formula; symmetry; method; remark; enthalpy of mixing ΔH_mix from the Fm-3m end members Cs2SnI6 and Cs2SnCl6 [meV/atom]
Cs2SnI4Cl2; I4/mmm; B3LYP; doubtful: it includes the strain energy of another functional's geometry; 14.48